Calculated properties

The (001) surface of CoNi3B4 (Amm2) was studied in PET-MAD, where its MLIP transition-state energy for H2O dissociation on MLIP-relaxed structures equals 0.69 eV, its MLIP molecular adsorption energy of H2O (MLIP-relaxed structures) equals -0.53 eV and its co-adsorption energy of neighbouring H2O fragments from a machine-learning interatomic potential at its own optimised geometries equals 0.02 eV.

The (111) surface of Au2Bi (Fd-3m) was studied in PET-MAD, where its MLIP transition-state energy for H2O dissociation on MLIP-relaxed structures equals 1.27 eV, its MLIP molecular adsorption energy of H2O (MLIP-relaxed structures) equals -0.24 eV and its co-adsorption energy of neighbouring H2O fragments from a machine-learning interatomic potential at its own optimised geometries equals 0.94 eV.

Within PET-MAD, CuPZn(001) surface (Pnma, No. 62) is found to have a MLIP transition-state energy for H2O dissociation on MLIP-relaxed structures of 0.15 eV, a MLIP molecular adsorption energy of H2O (MLIP-relaxed structures) of -0.51 eV and a co-adsorption energy of neighbouring H2O fragments from a machine-learning interatomic potential at its own optimised geometries of 0.05 eV.

AuPt5(101) surface (P4/mmm, No. 123) was studied in PET-MAD, where its MLIP transition-state energy for H2O dissociation on MLIP-relaxed structures equals 0.20 eV, its MLIP molecular adsorption energy of H2O (MLIP-relaxed structures) equals -0.61 eV and its co-adsorption energy of neighbouring H2O fragments from a machine-learning interatomic potential at its own optimised geometries equals -0.11 eV.